{"compound": "the first transition state in the aqueous cleavage of the Y-O bond of Y(OH)2(H2O)-OSi(OH)3 (a cluster model of a silicate of Y) by HF with H3O⁺", "system": "3 further explicit waters, etchant at 1 mol/L, its parts already together, a path on which the metal first binds the new group; at this point: Y-F forms", "method": "B3LYP-D4/C-PCM", "magnitude of the imaginary frequency [cm-1]": 85}
{"compound": "one Br atom on freestanding graphene with a 21.8° 5-7 tilt boundary", "method": "RPBE-D3(0) on r2SCAN+rVV10 geometries", "remark": "r2SCAN+rVV10 missed the one such barrier measured; bonds of the sheet break open; partly strain, at r2SCAN+rVV10's lattice constant", "energy relative to the free atom (at the transition state for passing through) [eV]": 9.03, "energy relative to ½ Br2 (at the transition state for passing through) [eV]": 10.15, "energy relative to an adatom on the pristine sheet (at the transition state for passing through) [eV]": 9.83}
{"compound": "corundum (Al2O3)", "system": "chlorine substituting for oxygen adjacent to silicon substituting for aluminum (Cl_{O}–Si_{Al}), charge +1, spin 1/2, about C1 symmetry, nucleus: Si with 3 O at 1.68 to 1.73 Å and 1 Cl at 2.38 Å, part of the defect and with the most spin", "method": "DFT-HSE06", "remark": "this charge is never the stable one; the isotropic part lacks core polarization", "isotropic ²⁹Si hyperfine coupling a [MHz]": -2270, "axial ²⁹Si hyperfine coupling b (A∥ = a + 2b) [MHz]": -51.1}
{"compound": "wurtzite ZnO", "space_group": "P63mc", "system": "silver substituting for zinc adjacent to nitrogen substituting for oxygen (Ag_{Zn}–N_{O}), charge +1, spin 1/2, about Cs symmetry, nucleus: O with 1 N at 1.27 Å and 2 Zn at 2.10 Å, 1.27 Å from the atom with the most spin", "method": "DFT-HSE06", "remark": "this charge is never the stable one; the ground state is unsure", "principal ¹⁷O hyperfine value (smallest in size) [MHz]": 33.1, "principal ¹⁷O hyperfine value (middle in size) [MHz]": -57.4, "principal ¹⁷O hyperfine value (largest in size) [MHz]": -92.8, "core-polarization part of the isotropic ¹⁷O hyperfine coupling [MHz]": 56.3}
{"compound": "bare zinc-blende ZnS(110)", "system": "O atom (bonded to S and Zn of the surface; O-surface S 1.65 Å, O-surface Zn 1.99 Å) of reacted O3 (split into 3 × O (on S and Zn)), 0.82 nm⁻² coverage", "method": "r2SCAN ΔSCF on r2SCAN+rVV10 geometries", "remark": "its lab check passed, but had no case like this; other products may be lower", "core-level O 1s binding energy (from the vacuum level of the adsorbate-free surface, calibrated to one measured line) [eV]": 536.55}
{"compound": "hydroxylated α-cristobalite SiO2(101) (single silanols, 4.9 OH/nm²)", "system": "band of the O-H stretch of weakly hydrogen-bonded OH bonded to Si (one mode per cell) at the reacting site before the step O-Ru(EtCp)* + N2H4 → O-Ru(NHNH2)* + EtCpH (earlier: Ru(EtCp)(dmpd) binds at O-H and loses dmpd as Hdmpd; dmpd = 2,4-dimethylpentadienyl), computational cell 1.6 nm² in area", "method": "r2SCAN+rVV10", "remark": "such values missed their lab check in r2SCAN+rVV10; rough for a hydrogen-bonded group", "anharmonic wavenumber (Morse estimate) [cm-1]": 3485}
{"compound": "clean Mo(110) single-crystal surface", "system": "ordered monolayer of the alcohol C4H10O (R-OH → RO* + ½ H2, R = butyl), molecules packed at 4.09 per nm², 2 to a cell", "method": "rev-vdW-DF2", "number of gauche bonds in the tails [per cell]": 0, "mean number of bonds to the surface [per molecule]": 3, "mean bond length from the molecule's O to the surface's Mo [Å]": 2.21}
{"compound": "gaseous AlCl2(NH2)", "system": "name: amidodichloroaluminium", "method": "binary-encounter-Bethe (BEB) theory on G0W0 levels//ωB97X-D3(BJ)", "remark": "not checked against measurements", "total electron-impact ionization cross section at 100 eV [Å²]": 11.5, "total electron-impact ionization cross section at 200 eV [Å²]": 8.88, "total electron-impact ionization cross section at 500 eV [Å²]": 5.08, "total electron-impact ionization cross section at 1000 eV [Å²]": 3.05}
{"compound": "amorphous In-Ga-Zn oxide (In:Ga:Zn = 5:1:6)", "system": "Zn atom (bonded to 4 O; 2.70 Å from the defect) at two interstitial H from a split H2 (charge 0; as one H on metal and a hydroxyl; the metals nearest to either H are Zn at 1.7 Å, Zn at 1.8 Å, In at 2.7 Å, Zn at 2.7 Å and Zn at 2.7 Å)", "method": "DFT-r2SCAN", "remark": "not checked against measurements; a learned potential made the glass; with the core hole its sign may differ", "initial-state Zn 1s binding-energy shift (relative to its element's mean in the defect-free film) [eV]": 0.18, "initial-state Zn 1s binding-energy shift (relative to the same atom without the defect) [eV]": 0.44}
{"compound": "initial complex formed by MoBr4 and SiH2Cl2 en route to Mo(SiHCl2)Br3 and HBr via gas-phase silylation", "system": "triplet spin state", "method": "ωB97M-V//ωB97X-D3(BJ)", "remark": "not checked against measurements", "enthalpy at 298 K relative to the separated reactants [kJ/mol]": -12.4}
{"compound": "amorphous Ga-Zn oxide (Ga:Zn = 1:1)", "system": "Ga atom (neighbours O at 1.82, 1.84, 1.90 and 1.95 Å; nearest metal Ga at 3.06 Å; 2.1 Å from the defect) at an O vacancy (charge +2; the missing O was bonded to 2 Ga and 1 Zn; nearest metals Zn at 2.1 Å, Ga at 2.1 Å, Ga at 2.5 Å, Ga at 3.1 Å and Ga at 3.7 Å)", "method": "LAK ΔSCF on r2SCAN geometries", "remark": "not checked against measurements; a learned potential made the glass; includes a lasting rearrangement of the glass; without the cell's charged background, about 0.2 eV higher per unit of positive charge", "core-level Ga 2p binding-energy shift (relative to its element's mean in the defect-free film) [eV]": 0.70}
{"compound": "amorphous In-Ga-Zn-O (In:Ga:Zn = 2:1:3)", "system": "O atom (bonded to 2 In and 2 Zn at 1.96 to 2.25 Å), defect-free, melt-quenched sample 3", "method": "DFT-r2SCAN", "remark": "such values missed their lab check; a learned potential made the glass", "quadrupole coupling C_Q of ¹⁷O [MHz]": 2.74, "field-gradient asymmetry η": 0.61}
{"compound": "Si(100)-(2×1), with one H on each dimer atom", "system": "Mn atom (in C5H5Mn; bonded to 5 C, and to Si of the surface) of the adsorbed product of the step Si-H* + MnCp2 → Si-Mn(C5H5)* + CpH, coverage 0.85 per nm²", "method": "r2SCAN ΔSCF on r2SCAN+rVV10 geometries", "remark": "not checked against measurements; the product may have lower forms; about the mean of a spin-split line; less sure for a transition metal in a compound", "initial-state part of the Mn 2p3/2 shift (relative to Mn bonded to 8 C in gaseous Mn(MeCp)(CO)3) [eV]": 0.26}
{"compound": "amorphous In-Ga-Zn-O (In:Ga:Zn = 1:3:6)", "system": "Ga atom (bonded to 4 O; 3.68 Å from the defect) at an O vacancy (charge 0; the missing O was bonded to 2 Ga and 1 Zn; nearest metals Ga at 1.0 Å, Ga at 2.0 Å, Zn at 2.4 Å, Zn at 3.1 Å and Zn at 3.6 Å)", "method": "DFT-r2SCAN", "remark": "such values missed their lab check; a learned potential made the glass", "quadrupole coupling C_Q of ⁷¹Ga [MHz]": -11.7, "field-gradient asymmetry η": 0.34}
{"compound": "MgO", "space_group": "Fm-3m", "system": "silver substituting for magnesium (Ag_{Mg}), total magnetic moment 1 μB for q = +2 and 2 μB for q = +1", "method": "DFT-HSE06", "remark": "the carrier changes its orbital on the way; such barriers missed their lab check, and real ones can be far lower", "classical capture barrier from the configuration-coordinate curves (hole capture at charge +1) [eV]": 0.14, "Marcus capture barrier (hole capture at charge +1) [eV]": 0.15}
{"compound": "second transition state in the aqueous cleavage of the Si-O bond of Si(OH)3-OSi(CH3)3 (a cluster model of a silylated oxide or low-k film) by water (helped by H3PO4)", "system": "3 further explicit waters, etchant at 1 mol/L, associative path; at this point: 2 H transfers", "method": "ωB97M-V/SMD//B3LYP-D4", "Si-O Wiberg bond order (bond to the leaving group)": 0.47, "intrinsic atomic orbital charge on the central Si [e]": 1.88, "intrinsic atomic orbital charge on the leaving O [e]": -0.90}
{"compound": "Ti5Si3", "space_group": "P63/mcm", "system": "Hf migration by the vacancy mechanism, on Ti's site, paired with a vacancy of Ti", "method": "DFT-r2SCAN", "remark": "not checked against measurements; a structure wasn't relaxed in its final electronic state", "solute-vacancy binding energy (positive if they attract) [eV]": 0.02}
{"compound": "monoclinic HfO2", "space_group": "P21/c", "system": "Ca on Hf's site next to S on O's site, charge -1, spin 1/2, on the O site with 3 Hf at a mean 2.08 Å, about C1 symmetry, nucleus: O with 3 Hf at 2.05 to 2.25 Å and 1 S at 2.35 Å, 2.35 Å from the atom with the most spin", "method": "DFT-HSE06", "remark": "this charge is never the stable one", "net p spin on the atom (in its PAW sphere) [electrons]": 0.232}
{"compound": "β-Si3N4(0001) with 6.0 Si-H and 6.0 NH per nm²", "system": "reacted O3 (split into OH (with H from the slab, on Si), O (on Si) and O (on N)), 0.67 nm⁻² coverage", "method": "r2SCAN on r2SCAN+rVV10 geometries", "remark": "other products may be lower", "shift of the vacuum level by the adsorbate (relative to the adsorbate-free surface) [eV]": 0.66}
{"compound": "gaseous Ta(OH)I4", "method": "ωB97X-D3(BJ)", "dipole moment [D]": 2.56}
{"compound": "amorphous form of In2O3", "system": "O atom (bonded to 3 In at 2.12 to 2.23 Å), defect-free, melt-quenched sample 7", "method": "HSE06 on r2SCAN geometries", "remark": "such values missed their lab check; a learned potential made the glass", "quadrupole coupling C_Q of ¹⁷O [MHz]": 2.99}
{"compound": "V_O defect in the interface region of Si4O5N2 on Si(001)", "system": "4.8 Å deep in the a-Si4O5N2 layer measured from interface 2, bonded to 2 Si", "method": "DFT-HSE06", "remark": "one site in one model; one charge is only metastable; its rebonding leaves an atom further out short of a bond; not converged with the cell's size; this method missed its lab check; includes rebonding", "mass-weighted displacement ΔQ between the charge states (+2/0) [amu^½ Å]": 17.8}
{"compound": "amorphous In-Ga-Zn-O (In:Ga:Zn = 2:3:1)", "system": "O atom (bonded to 1 In and 2 Ga; 3.38 Å from the defect) at interstitial H (charge -1; as a hydroxyl; nearest metals Ga at 2.3 Å, In at 2.7 Å, In at 2.8 Å, In at 3.1 Å and Ga at 3.2 Å)", "method": "DFT-r2SCAN", "remark": "not checked against measurements; a learned potential made the glass; it may ionize in a larger cell; metals trap two of the electrons, and in HSE06 such forms are almost never as stable as charge +1; without the cell's charged background, about 0.2 eV higher per unit of positive charge; with the core hole its sign may differ", "initial-state O 1s binding-energy shift (relative to its element's mean in the defect-free film) [eV]": -0.54, "initial-state O 1s binding-energy shift (relative to the same atom without the defect) [eV]": -0.01}
{"compound": "CH3F* → CH3* + F* on Pt(111)", "method": "r2SCAN+rVV10//rev-vdW-DF2", "remark": "the same calculation in rev-vdW-DF2 missed its lab check", "activation barrier from the adsorbed reactant [eV]": 1.77, "energy of the transition state relative to the gas-phase reactant [eV]": 1.45}